Formula, Theory, d_min (film–substrate) [Å], Interface dipole [eV]
MoP(0001) [P-6m2]/MnO2(110) [P42/mnm] interface, r2SCAN+rVV10, 1.89, -2.71